First-principles data

## elementary step Mo(NH3)Br3* → MoBr3* + NH3* on the Mo/N termination of β-Mo2N(001)
RPBE//rev-vdW-DF2 results
remark: the barrier may be far too high, as the path may not begin at the reactant's lowest pose; a reactant or product has no intact minimum; further bonds break past the saddle
activation energy (Ea) relative to the adsorbed reactant state: 0.56 eV

## amorphous In2O3, In atom (bonded to 5 O and 1 H; to 6 O without the defect; 2.44 Å from the defect) at interstitial H (charge -1; as H on metal; nearest metals In at 2.0 Å, In at 2.1 Å, In at 2.4 Å, In at 2.8 Å and In at 3.3 Å)
r2SCAN meta-GGA results
remark: such values missed their lab check, which had only other elements; a learned potential made the glass; usually not the lowest form at this charge
C_Q (e²qQ/h) of ¹¹⁵In: 326 MHz
asymmetry parameter η of the electric field gradient tensor: 0.80